Crystal & Space group & Case & Method & Result \\
\hline
Ba2LaPt4Sn3 & P-4m2 & - & DFT-r2SCAN & Pt 5d electron count per atom (filled states) 9.1; centroid of the occupied Pt 5d PDOS (E$_F$ = 0) -3.26 eV; Sn 5s electron count per atom (filled states) 1.5; centroid of the occupied Sn 5s PDOS (E$_F$ = 0) -7.63 eV; Sn 5p electron count per atom (filled states) 3.0; centroid of the occupied Sn 5p PDOS (E$_F$ = 0) -2.94 eV \\
rhombohedral ZrSc$_2$CaO$_6$ & R3 & - & DFT-r2SCAN & m$_e$* (∥ ab) 3.7 m₀; effective electron mass in the c direction 8.8 m₀ \\
monoclinic V$_3$Nb$_5$S$_{20}$ & Cm & - & r2SCAN+rVV10 & density of states at the Fermi level 0.082 per eV per atom \\
monoclinic Sn$_2$CuBa$_2$F$_{14}$ & C2/c & 119Sn Mössbauer spectrum & DFT-r2SCAN & Sn Mössbauer isomer shift with respect to CaSnO$_3$ or SnO$_2$ -0.23 mm/s; quadrupole splitting ΔE$_Q$ of Sn -0.63 mm/s; principal EFG component V$_{zz}$ at the Sn site 7.20 ×10²¹ V/m²; Sn quadrupolar asymmetry parameter η$_Q$ 0.56 \\
monoclinic Al$_4$Mo$_3$Ge$_2$ & C2 & - & DFT-r2SCAN & Ge 4p electron count per atom (filled states) 2.7; centroid of the occupied Ge 4p PDOS (E$_F$ = 0) -3.76 eV \\
orthorhombic AlPtSr$_2$ & Amm2 & - & DFT-r2SCAN & imaginary part of the interband dielectric function at 3 eV 5.5; imaginary part of the interband dielectric function at 5 eV 4.4 \\
triclinic V$_2$P$_3$O$_{11}$ & P$\bar{1}$ & - & r2SCAN+U & effective mass of electrons 25.00 m₀ \\
monoclinic Sn$_6$AuCu & C2/m & - & DFT-r2SCAN & N(E$_F$) including spin-orbit coupling 0.48 per eV per atom \\
monoclinic Sn$_2$Cu$_5$Te$_7$ & C2 & - & r2SCAN+rVV10 & product of resistivity and electron mean free path along the least favourable axis 53.9 ×10⁻¹⁶ Ω m² \\
triclinic PtZr$_6$O & P$\bar{1}$ & - & DFT-r2SCAN & absorption cross section per particle volume (C$_{abs}$/V) for a small sphere immersed in water, 400 to 700 nm 14 μm²/μm³; absorption cross section per particle volume (C$_{abs}$/V) for a small sphere immersed in water, 700 to 1350 nm 4.7 μm²/μm³ \\
monoclinic Y$_{11}$La$_4$S$_{22}$ & C2/m & - & DFT-r2SCAN & mean Bader charge on lanthanum atoms 1.90 e; mean Bader charge on yttrium atoms 2.03 e; mean Bader charge on sulfur atoms -1.36 e \\
hexagonal V$_3$MnS$_8$ & P6$_3$mc & - & DFT-r2SCAN & principal EFG component V$_{zz}$ at the Mn site -0.60 ×10²¹ V/m²; Mn quadrupolar asymmetry parameter η$_Q$ 0.00; Mn quadrupolar coupling constant C$_Q$ (absolute value) 4.76 MHz; highest Mn NQR frequency 1.43 MHz; principal EFG component V$_{zz}$ at the V site -3.06 ×10²¹ V/m²; V quadrupolar asymmetry parameter η$_Q$ 0.27 \\
tetragonal PtIrNi & P4/nmm & - & DFT-r2SCAN & N(E$_F$) including spin-orbit coupling 1.05 per eV per atom; cohesive energy with SOC 5.40 eV per atom \\
orthorhombic SnIn$_2$TeO$_8$ & Cmmm & 119Sn Mössbauer spectrum & DFT-r2SCAN & Sn Mössbauer isomer shift with respect to CaSnO$_3$ or SnO$_2$ 0.19 mm/s; quadrupole splitting ΔE$_Q$ of Sn 1.88 mm/s; principal EFG component V$_{zz}$ at the Sn site -20.3 ×10²¹ V/m²; Sn quadrupolar asymmetry parameter η$_Q$ 0.85 \\
PrCd3P3 & P63/mmc & - & DFT-r2SCAN & second-order elastic constant C$_{11}$ 136 GPa; second-order elastic constant C$_{12}$ 52.9 GPa; second-order elastic constant C$_{13}$ 32.3 GPa; second-order elastic constant C$_{33}$ 111 GPa; second-order elastic constant C$_{44}$ 26.0 GPa \\
monoclinic Mo$_2$P$_3$ & C2/m & - & DFT-r2SCAN & absorption cross section per particle volume (C$_{abs}$/V) for a small sphere immersed in water, 400 to 700 nm 9.9 μm²/μm³; absorption cross section per particle volume (C$_{abs}$/V) for a small sphere immersed in water, 700 to 1350 nm 4.9 μm²/μm³ \\